First-principles data

DD-PBE0 on HSE06 geometries predicts that a C interstitial in diamond cubic elemental silicon [Fd3̄m, No. 227] (charge -1, spin 1/2, about Cs symmetry, nucleus: C with 3 Si at 1.76 to 1.81 Å, part of the defect, 1.76 Å from the atom with the most spin) has a net spin on the atom (in its Voronoi cell) of 0.012 electrons.
DD-PBE0 on HSE06 geometries gives a Mo atom occupying a Hf lattice site in monoclinic hafnium(IV) oxide [P2₁/c, No. 14] (charge -3, spin 1/2, about C1 symmetry, nucleus: Hf with 7 O at 2.04 to 2.26 Å, 3.82 Å from the atom with the most spin) (remark: this charge is never the stable one) a net spin on the atom (in its Voronoi cell) of 0.003 electrons.
HSE06 gives a Cr atom occupying a Si lattice site in 4H-carborundum (4H polytype, charge 0, spin 1, on the quasi-cubic site of Si, about C3v symmetry, nucleus: Si with 4 C at 1.88 to 1.89 Å, 5.07 Å from the atom with the most spin) a net spin on the atom (in its Voronoi cell) of 0.000 electrons.